First-principles data

formula & case & method & remark & quadrupole coupling C_Q of ¹¹⁵In [MHz] & field-gradient asymmetry η \\
\hline
InGaZnO$_{4}$ in the amorphous phase & In atom (with a share of the trapped electrons; neighbours O at 2.07, 2.17 and 2.19 Å; nearest metal Ga at 2.66 Å; 1.62 Å from the defect) at an O vacancy (charge 0; the missing O was bonded to 1 In, 1 Ga and 1 Zn; nearest metals In at 1.6 Å, Ga at 1.7 Å, Zn at 2.2 Å, Zn at 3.0 Å and Ga at 3.6 Å) & DFT (r2SCAN) & such values missed their lab check, which had only other elements; a learned potential made the glass & 301 & 0.56 \\